DFT results

CoGaAl$_{2}$ (space group P4$_{2}$/mnm, tetragonal), (111) facet by r²SCAN (remark: on the Ga2Al side of (111), nearest to Co) → barrier to splitting gaseous H2 in r2SCAN 0.11 eV
zirconium silicon sulfide (space group P4/nmm, tetragonal), (001) facet by r²SCAN (remark: on (001), next to S and Zr) → barrier to splitting gaseous H2 in r2SCAN 1.83 eV, transition-state energy for splitting H2 in r2SCAN 1.83 eV, energy of H2's fragments side by side in r2SCAN 1.64 eV
CoNi$_{2}$Bi$_{2}$S$_{2}$ (space group C2/m, monoclinic), (001) facet by r²SCAN (remark: on (001), next to Co) → barrier to splitting gaseous H2 in r2SCAN 1.35 eV, transition-state energy for splitting H2 in r2SCAN 1.35 eV
Ta$_{8}$Cu$_{7}$Hg$_{2}$ (space group I4/mmm, tetragonal), (001) facet by r²SCAN (remark: on (001), next to Hg) → barrier to splitting gaseous H2 in r2SCAN 1.21 eV, transition-state energy for splitting H2 in r2SCAN 1.21 eV, energy of H2's fragments side by side in r2SCAN 0.50 eV